{"formula": "PtRuO4", "sg": "P2_1/c, monoclinic", "case": "99Ru Mössbauer parameters", "xc": "r2SCAN", "isomer shift against Ru metal (Ru) [mm/s]": -0.24, "quadrupole coupling (Ru) [mm/s]": 0.96, "field gradient Vzz (Ru) [×10²¹ V/m²]": 12.4, "field gradient's asymmetry (Ru)": 0.58}